Within DD-PBE0, a substitutional fluorine impurity (F_O) in amorphous InGaZnO4 prepared by melt quenching at 270 K/ps (parent site O, CN = 3: Zn (1.93 Å), In (2.06 Å), In (2.13 Å)) (remark: a learned potential made the glass; not checked against measurements; one site in one model) is found to have a (+/-) charge transition level below the CBM of -0.70 eV.